tetragonal CuAl₂ (#140), unsupported 0.99-nm-thick nanosheet with (110) faces, made, 9 atomic layers, both faces Al-terminated and cut 1.35 Å above the next Al layer by r²SCAN (remark: not checked against measurements) => energy ΔE above the bulk crystal at T = 0 K with Al metal as the reservoir for atoms in excess of stoichiometry 0.205 eV/atom, 0 K surface excess energy per nominal area with a metallic Al reservoir for off-stoichiometric atoms 1.13 J/m^2
ZrN (Fm-3m), free-standing 0.46 nm thick (100) film, 2 atomic layers by r²SCAN (remark: not checked against measurements) => energy ΔE above the bulk crystalline phase (T = 0 K) 0.520 eV/atom, excess energy per unit nominal surface area at 0 K 1.59 J/m^2
Rh (Fm-3m), free-standing 2.28 nm thick (100) film, 12 atomic layers by r²SCAN (remark: not checked against measurements) => energy ΔE above the bulk crystalline phase (T = 0 K) 0.197 eV/atom, excess energy per unit nominal surface area at 0 K 2.61 J/m^2
cubic Ir (#225), free-standing [100] NW (diameter 1.23 nm), 32 atoms per repeat by PBEsol on rescaled r2SCAN geometries (remark: not checked against measurements) => energy ΔE above the bulk crystalline phase (T = 0 K) 1.038 eV/atom, excess energy per unit nominal surface area at 0 K 3.61 J/m^2
cubic Cu (#225), unsupported 1.39-nm-thick nanosheet with (110) faces, made, 11 atomic layers by r²SCAN (remark: not checked against measurements) => energy ΔE above the bulk crystalline phase (T = 0 K) 0.184 eV/atom, excess energy per unit nominal surface area at 0 K 1.79 J/m^2
cubic RhSi (#198), free-standing [100] NW (diameter 0.46 nm), 6 atoms per repeat, as Rh3Si3 by PBEsol on rescaled r2SCAN geometries (remark: not checked against measurements; partly reconstructed from the ideal cut) => energy ΔE above the bulk crystalline phase (T = 0 K) 1.451 eV/atom, excess energy per unit nominal surface area at 0 K 2.08 J/m^2
cubic PtAl (#198), unsupported 0.34-nm-thick nanosheet with (110) faces, made, 6 atomic layers, both faces Al-terminated and cut 0.65 Å above the next Al/Pt layer by RPBE on rescaled r2SCAN geometries (remark: not checked against measurements) => energy ΔE above the bulk crystalline phase (T = 0 K) 0.773 eV/atom, excess energy per unit nominal surface area at 0 K 1.43 J/m^2
cubic RhAl (#221), free-standing [100] NW (diameter 0.48 nm), 4 atoms per repeat, as Al2Rh2 by RPBE on rescaled r2SCAN geometries (remark: not checked against measurements) => energy ΔE above the bulk crystalline phase (T = 0 K) 1.480 eV/atom, excess energy per unit nominal surface area at 0 K 2.08 J/m^2
NiAl (Pm-3m), free-standing 1.42 nm thick (110) film, 7 atomic layers by RPBE on rescaled r2SCAN geometries (remark: not checked against measurements) => energy ΔE above the bulk crystalline phase (T = 0 K) 0.155 eV/atom, excess energy per unit nominal surface area at 0 K 1.44 J/m^2
orthorhombic IrSi (#62), free-standing [100] NW (diameter 0.95 nm), 28 atoms per repeat, as Ir14Si14 by PBEsol on rescaled r2SCAN geometries (remark: not checked against measurements) => energy ΔE above the bulk crystalline phase (T = 0 K) 0.830 eV/atom, excess energy per unit nominal surface area at 0 K 2.25 J/m^2
Au (Fm-3m), free-standing 4.05 nm thick (111) film, 17 atomic layers by PBEsol on rescaled r2SCAN geometries (remark: not checked against measurements) => energy ΔE above the bulk crystalline phase (T = 0 K) 0.052 eV/atom, excess energy per unit nominal surface area at 0 K 0.98 J/m^2
orthorhombic NiSi (#62), unsupported 1.67-nm-thick nanosheet with (001) faces, made, 24 atomic layers, both faces Si-terminated and cut 0.59 Å above the next Ni layer by RPBE on rescaled r2SCAN geometries (remark: not checked against measurements) => energy ΔE above the bulk crystalline phase (T = 0 K) 0.152 eV/atom, excess energy per unit nominal surface area at 0 K 1.66 J/m^2